DFT results

We ran DFT-r2SCAN on C₄TaZr₇ [P3m1, #156] and found that its crystallographic density Dx is 7.115 g cm⁻³, its mean nearest-neighbor separation is 2.257 angstrom, its unit-cell parameter a is 6.600 angstrom, its c lattice constant is 5.368 angstrom, its average distance d_avg from Zr to the 3 nearest atoms is 2.308 angstrom and its average distance d_avg from Ta to the 3 nearest atoms is 2.164 angstrom.